We ran LDA on a two-dimensional (2D) nanosheet of alpha-SnO (space group P4/nmm) (2-layer stack) and found that its electron affinity is 3.83 eV. Measurements on SnO (P4/nmm) find an electron affinity of 3.8 eV (printed film about 4 nm thick, UPS).